Crystal, Space group, System, experiment, Method, Remark, Surface energy [J/m2]
orthorhombic AlGa2As3, "Imm2, #44", "(010) surface, t_film = 18.3 Å", -, PBE+D3, doubtful: it includes the strain energy of another functional's geometry, 0.74
wurtzite magnesium telluride, -, "(10-10) surface, t_film = 8.0 Å", -, PW91, doubtful: it includes the strain energy of another functional's geometry, 0.28
rock-salt TaC, Fm-3m, "(110) surface, 9.5 Å film", TaC (phase not stated): mean surface energy 1.29 J/m² (1373 K), optB88-vdW, -, 3.58
β-Si3N4, P63/m, "(0001) surface, 7.3 Å film", Si3N4 (phase not stated): mean surface energy 1.8 J/m² (clean powder surface), DFT-PBE, doubtful: it includes the strain energy of another functional's geometry, 2.73
BaSrF2Cl2, Imma, "(110) surface, 8.6 Å film", -, revTPSS, doubtful: it includes the strain energy of another functional's geometry, 0.39
tetragonal LaCuOSe (lanthanum copper oxyselenide), "P4/nmm, #129", "(100) surface, t_film = 8.0 Å", -, RPBE, doubtful: it includes the strain energy of another functional's geometry, 0.69
rock-salt cadmium sulphide, "Fm-3m, #225", "(001) surface, t_film = 13.6 Å", -, LAK, doubtful: it includes the strain energy of another functional's geometry, 0.30
hexagonal GST124, -, "(10-11) surface, t_film = 7.5 Å", -, DFT-PBE, -, 0.21